Computed values

PtCd₃Zn (#67) / DFT (r2SCAN) / energy of formation: -0.27 eV per atom
BaCrO₂ (#63) / r2SCAN+U+rVV10 / energy of formation: -2.42 eV per atom